We ran LDA on Al₂S₂Se [P3̄m1, trigonal] (remark: doubtful: the gap is so narrow that the bands may be inverted) and found that its harmonic average of the effective mass of holes over crystal directions is 0.584 m0.